{"formula": "freestanding Hf₀.₅Zr₀.₅O₂ membrane with (001) faces and 8 cation layers, derived from the monoclinic P21/c polymorph", "case": "alternating Hf and Zr planes, bare surfaces", "xc": "r²SCAN+rVV10", "remark": "not checked against measurements", "surface stress fxx (x along the 5.11 Å cell edge, tensile > 0) [N/m]": 2.92, "surface stress perpendicular to the 5.11 Å cell edge (tensile positive) [N/m]": 4.20, "absolute shear surface stress along the 5.11 Å lattice vector [N/m]": 5.46}